| crystal | system | functional | remark | result |
|---|---|---|---|---|
| OH-terminated amorphous HfO2 (6.7 OH nm⁻²) | reaction MoCl5 → MoCl4* + Cl* at a full inhibitor layer of bis(dimethylamino)dimethylsilane (bound by SiMe2(NMe2)2 + H* → SiC4H12N* + C2H7N; 1.7 per nm²), less one molecule per cell,, 1.19 nm² supercell, gas pressure 10 Pa | transition-state theory on r²SCAN+rVV10 | not checked against measurements; from a constrained structure, not a true saddle; in the adsorbed product the ligand only bridges to the surface; its electronic state is in doubt; no saddle was found; one patch of a glass that a learned potential made; the product can fall back, so it assumes a further step that takes 1 s; with estimated vibrations | base-10 logarithm of the per-site net rate in s⁻¹ at 250 °C, assuming no competing reactions 4.1; base-10 logarithm of the per-site net rate in s⁻¹ at 400 °C, assuming no competing reactions 2.4; base-10 logarithm of the per-site net rate in s⁻¹ at 550 °C, assuming no competing reactions -0.5 |
| β-Si3N4(0001) with 6.0 OH and 6.0 NH per nm², carrying the product of O-H* + Ru(cymene)(chd) → O-Ru(cymene)(chd·H)* | reaction Ru(cymene)(chd·H)* + H2 → RuH(cymene)* + chd·H2, 1.50 nm² supercell, gas pressure 10 Pa | transition-state theory on ωB97M-V//r²SCAN+rVV10 | not checked against measurements; a lower path may exist; the saddle may be that of another motion; the slab has a lower form | Arrhenius activation energy Ea with the adsorbed state as initial state, T = 250 °C 0.65 eV; log10 of the forward rate constant from the adsorbed state (s⁻¹) at 250 °C 6.9; log kb (base 10, backward reaction, s⁻¹) at 250 °C 4.9; decadic logarithm of the reaction probability per incident molecule at 250 °C -6.0 |
| bare TiN(100) | reaction C2H5* + H2 → C2H6 + H* at a full inhibitor layer of iodoethane (bound by EtI → C2H5* + I*; 1.7 per nm²), 1.78 nm² cell, gas at 10 Pa | transition-state theory on r²SCAN+rVV10 | this method missed its lab check on layers' densities and losses | Arrhenius activation energy Ea with the adsorbed state as initial state, T = 250 °C 0.65 eV; log10 of the prefactor of the reaction from the adsorbed state in s⁻¹ at 250 °C 11.9; log10 of the forward rate constant from the adsorbed state (s⁻¹) at 250 °C 5.7; log kb (base 10, backward reaction, s⁻¹) at 250 °C 3.3; EA (Arrhenius) for volatile product desorption at 250 °C 0.46 eV; base-10 logarithm of the Arrhenius A factor for release of the gaseous product from the surface, in s⁻¹, at 250 °C 15.4 |
| bare ruthenium(0001) | reaction Ru(tmm)(CO)3 → Ru(tmm)(CO)2* + CO* (Ru(tmm)(CO)3 = tricarbonyl(trimethylenemethane)ruthenium) at a full inhibitor layer of butanoic acid (bound by nPrCOOH → C4H7O2* + ½ H2; 6.3 per nm²), 1.57 nm² supercell, gas pressure 10 Pa | transition-state theory on rev-vdW-DF2//r²SCAN+rVV10 | not checked against measurements; a surface atom is drawn up, over an unknown barrier; from a constrained structure, not a true saddle; the final products' energy is unknown; the inhibitors move aside, over an unknown barrier; the top may be a constrained point on the way into the layer; with estimated vibrations | base-10 logarithm of the per-site net rate in s⁻¹ at 150 °C, assuming no competing reactions -79.2; base-10 logarithm of the per-site net rate in s⁻¹ at 250 °C, assuming no competing reactions -64.3; base-10 logarithm of the per-site net rate in s⁻¹ at 350 °C, assuming no competing reactions -54.1 |
| bare tungsten(110) | reaction Hf(NMe2)4 → C8H23HfN4* + H* (by C-H scission; Hf(NMe2)4 = tetrakis(dimethylamido)hafnium) at a full inhibitor layer of imidazole (bound by imidazole → C3H3N2* + ½ H2; 6.1 per nm²), less one molecule per cell,, 1.48 nm² periodic slab model | r²SCAN+rVV10 | the inhibitors move aside, over an unknown barrier | q_Bader of the reacting C atom at the transition state 0.20 e; q_Bader of the reacting H atom at the transition state -0.20 e |
| amorphous Al2O3 with 7.2 OH per nm², carrying the product of O-H* + Mo(PhEt)2 → O-Mo(PhEt)(PhEt·H)* | reaction Mo(PhEt)(PhEt·H)* + H2 → Mo(PhEt·H)(H2)* + PhEt, 2.22 nm² cell | rev-vdW-DF2//r²SCAN+rVV10 | not checked against measurements; a lower path may exist; one patch of a glass that a learned potential made; the slab has a lower form | reaction barrier from the adsorbed state 1.13 eV; transition-state energy relative to the separated reactants 1.07 eV |
| OH-terminated amorphous SiO2 (4.1 OH nm⁻²) | reaction O-H* + Ru(tmm)(CO)3 → O-Ru(CO)3(tmm·H)* (Ru(tmm)(CO)3 = tricarbonyl(trimethylenemethane)ruthenium) at a full inhibitor layer of (dimethylamino)dimethyl(3,3,3-trifluoropropyl)silane (bound by SiMe2(C2H4CF3)(NMe2) + H* → SiC5H10F3* + C2H7N; 2.1 per nm²), less one molecule per cell,, 1.45 nm² periodic slab model | optB88-vdW//r²SCAN+rVV10 | not checked against measurements; one patch of a glass that a learned potential made; the slab has a lower form | transition-state energy relative to the separated reactants 0.39 eV; reaction barrier from the adsorbed state 1.32 eV; transition-state destabilization by the inhibitor (positive if raised), inhibited minus uninhibited surface at their respective best sites 0.49 eV; reaction energy to the adsorbed products, relative to the separated reactants -0.89 eV |
| bare rhodium(111) | reaction [C6H5N]H* + Ru(EtCp)2 → [C6H5N]Ru(EtCp)* + EtCpH (Ru(EtCp)2 = bis(ethylcyclopentadienyl)ruthenium) at a full inhibitor layer of aniline (bound by aniline → C6H6N* + ½ H2; 3.0 per nm²), 0.99 nm² supercell, gas pressure 10 Pa | transition-state theory on r²SCAN+rVV10 | not checked against measurements; crowded by its periodic images; r2SCAN+rVV10's magnetism here may be an artefact; with estimated vibrations | base-10 logarithm of the per-site net rate in s⁻¹ at 150 °C, assuming no competing reactions -20.3; base-10 logarithm of the per-site net rate in s⁻¹ at 250 °C, assuming no competing reactions -16.0; base-10 logarithm of the per-site net rate in s⁻¹ at 350 °C, assuming no competing reactions -13.5 |
| native oxide of molybdenum, modeled as amorphous MoO3 with 4.1 OH per nm² | reaction [C4H9S]* + Ru(tmm)(CO)3 → [C4H9S]Ru(tmm)(CO)2* + CO (Ru(tmm)(CO)3 = tricarbonyl(trimethylenemethane)ruthenium) at a full inhibitor layer of butanethiol (bound by BuSH + OH* → C4H9S* + H2O; 4.1 per nm²), less one molecule per cell,, 1.46 nm² periodic slab model | HSE06-D3(BJ)//r²SCAN+rVV10 | not checked against measurements; from a constrained structure, not a true saddle; one patch of a glass that a learned potential made | transition-state energy relative to the separated reactants 1.23 eV; reaction barrier from the adsorbed state 1.94 eV |
| bare cobalt(0001) | reaction Hf(NEtMe)4 → C12H31HfN4* + H* (by C-H scission; Hf(NEtMe)4 = tetrakis(ethylmethylamido)hafnium), 1.47 nm² periodic slab model | optB88-vdW//r²SCAN+rVV10 | not checked against measurements | reaction energy from the separated reactants to the adsorbed products, with the surface annealed -2.33 eV |
| AlN(0001), with NH2 on three in four of the top Al atoms and NH3 on the rest, carrying the product of RuCpEt(CO)2 → Ru(C5H5)Et(CO)* + CO | H2 adsorbed, 1.00 nm² supercell, gas pressure 10 Pa | transition-state theory on r²SCAN+rVV10 | not checked against measurements; the polar slab has an unscreened field; the precursor's own reaction is doubtful | lg θeq for molecular adsorption at 250 °C, with no reactions considered -7.1 |
| Si(100)-(2×1), with one NH2 and one H on each dimer, and every NH2 on the same side of the row | reaction Mo(CO)6 → Mo(CO)5* + CO, 1.18 nm² cell | HSE06-D3(BJ)//r²SCAN+rVV10 | not checked against measurements | reaction energy to the adsorbed products, relative to the separated reactants -0.01 eV; reaction energy including product desorption, relative to the separated reactants 0.16 eV; by-product desorption energy 0.17 eV |
| hydroxylated rutile-type SnO2(110) with 4.7 μ1-OH and 4.7 μ2-OH per nm² | reaction O-H* + Ru(dmbd)(CO)3 → O-Ru(CO)3(dmbd·H)* (Ru(dmbd)(CO)3 = tricarbonyl(2,3-dimethylbutadiene)ruthenium), 1.29 nm² periodic slab model | r²SCAN+rVV10 | this method missed its lab check on barriers; other bonds change too; sensitive to the slab's thickness; the saddle may be that of another motion | reaction barrier from the adsorbed state 1.11 eV; transition-state energy relative to the separated reactants 0.45 eV |
| bare copper(111) | reaction [C6H6N]* + AlCl3 → Cl* + [C6H6N]AlCl2 at a full inhibitor layer of aniline (bound by aniline → C6H6N* + ½ H2; 5.4 per nm²), less one molecule per cell,, 1.48 nm² supercell, gas pressure 10 Pa | transition-state theory on rev-vdW-DF2//r²SCAN+rVV10 | not checked against measurements; a lower path may exist; with estimated vibrations | base-10 logarithm of the per-site net rate in s⁻¹ at 150 °C, assuming no competing reactions -3.9; base-10 logarithm of the per-site net rate in s⁻¹ at 250 °C, assuming no competing reactions -3.1; base-10 logarithm of the per-site net rate in s⁻¹ at 350 °C, assuming no competing reactions -2.4 |
| (110)-oriented Mo with a (2×1) superstructure of O in threefold hollows (one O per two surface Mo atoms) | reaction [C4H9S]* + Ru(tmm)(CO)3 → [C4H9S]Ru(tmm)(CO)2* + CO (Ru(tmm)(CO)3 = tricarbonyl(trimethylenemethane)ruthenium) at a full inhibitor layer of butanethiol (bound by BuSH → C4H9S* + ½ H2; 5.0 per nm²), 1.82 nm² supercell, gas pressure 10 Pa | transition-state theory on r²SCAN+rVV10 | not checked against measurements; from a constrained structure, not a true saddle; the final products' energy is unknown; with estimated vibrations | base-10 logarithm of the per-site net rate in s⁻¹ at 150 °C, assuming no competing reactions -33.7; base-10 logarithm of the per-site net rate in s⁻¹ at 250 °C, assuming no competing reactions -27.5; base-10 logarithm of the per-site net rate in s⁻¹ at 350 °C, assuming no competing reactions -23.2 |
| OH-terminated amorphous InGaZnO4 (6.9 OH nm⁻²) | reaction RuCp2 → Ru(C5H5)* + C5H5* (RuCp2 = bis(cyclopentadienyl)ruthenium), 1.16 nm² supercell, gas pressure 10 Pa | transition-state theory on rev-vdW-DF2//r²SCAN+rVV10 | this method missed its lab check on sticking probabilities; one patch of a glass that a learned potential made; other bonds change too; the product can fall back, so it assumes a further step that takes 1 s; the saddle may be that of another motion; the slab has a lower form; with estimated vibrations | base-10 logarithm of the per-site net rate in s⁻¹ at 150 °C, assuming no competing reactions -29.2; base-10 logarithm of the per-site net rate in s⁻¹ at 250 °C, assuming no competing reactions -26.3; base-10 logarithm of the per-site net rate in s⁻¹ at 350 °C, assuming no competing reactions -24.3; base-10 logarithm of the per-site net rate in s⁻¹ at 450 °C, assuming no competing reactions -22.8 |
| H-terminated Si0.5Ge0.5(100)-(2×1) (one H per dimer atom) | reaction Si-H* + MoOCl4 → Si-Cl* + MoHOCl3, 1.22 nm² periodic slab model | r²SCAN+rVV10 | this method missed its lab check on barriers; a higher saddle may lie on the way; a lower path may exist; one random arrangement of the alloy | transition-state energy relative to the separated reactants -0.02 eV |
| pristine (110) surface of NiAl | reaction MoO2Cl2 → MoO2Cl2* (between the inhibitors) at a full inhibitor layer of butanethiol (bound by BuSH → C4H9S* + ½ H2; 6.5 per nm²), less one molecule per cell,, 0.92 nm² periodic slab model | rev-vdW-DF2//r²SCAN+rVV10 | not checked against measurements; the reference layer relaxed to a lower form; the top may be a constrained point on the way into the layer | transition-state energy relative to the separated reactants 0.19 eV |
| Cu2O(100) with 5.6 bridging OH per nm² (a model of copper's native oxide), carrying the product of O-H* + Mo(NtBu)2(NMe2)2 → O-Mo(NtBu)2(NMe2)* + HNMe2 | H2 adsorbed, 1.43 nm² periodic slab model | optB88-vdW//r²SCAN+rVV10 | not checked against measurements | E_ads of the molecule (negative = bound) -0.12 eV |